{"formula": "Mn4Ga3Ge", "sg": "R3, rhombohedral", "xc": "r²SCAN", "calculated band gap [eV]": 0.00}
{"formula": "thallium(III) oxide", "sg": "R-3, rhombohedral", "xc": "HSE06 with spin-orbit coupling", "excess of the least direct gap over the band gap by HSE06 with spin-orbit coupling [eV]": 0.04, "narrowing of HSE06's band gap by spin-orbit coupling [eV]": 0.01}